DFT-r2SCAN run on BRh6Ti2 in Fm-3m, (111) facet, film 13.5 angstroms in thickness finished: surface energy σ = 2.46 J/m2
DFT-PBEsol run on YScCSe in P63mc finished: C33 = 231.1 GPa, C44 = 82.47 GPa, Poisson's ratio from the Hill-averaged bulk and shear moduli = 0.227, speed of sound (longitudinal, polycrystalline) = 6.385 km s⁻¹, transverse elastic wave velocity in the polycrystal = 3.796 km s⁻¹, Debye temperature from elastic wave velocities = 479.8 K
SG4 run on GaMgSc in P-62m, (10-10) facet, film 6.0 angstroms in thickness finished: computed band gap E_g = 0.00 eV
DFT-HSE06 run on Al2GaHf3NiPd2, (010) film, thickness ≈ 12 Å, indexed as {10-10} in the underlying hexagonal cell finished: near-Fermi-level density of states (DOS, window half-width ≈ 0.2 eV) = 0.422 states/eV per atom
DD-r2SCANH run on BrNaO2 in P21/c, neutral missing bromine atom, 32 atoms per supercell (remark: doubtful) finished: computed maximum bandgap in the neighbourhood of the Fermi energy = 1.646 eV, total spin magnetic moment of the cell = 0.000 μ_B, maximum spin magnetic moment on a single atom = 0.000 μ_B
DFT-HSE06 run on Ge3Ti5 in P63/mcm finished: near-Fermi-level density of states (DOS, window half-width ≈ 0.4 eV) = 0.432 states/eV per atom
DFT-PBEsol run on MgRu2Sn2 in P4/mbm (remark: without LO-TO splitting) finished: highest-frequency Γ mode without LO–TO splitting = 259 1/cm
AM05 run on Heusler AlMnRh2, nickel on the manganese site, 1 out of 8 (remark: doubtful: it includes the strain energy of another functional's geometry) finished: substitution energy = 0.53 eV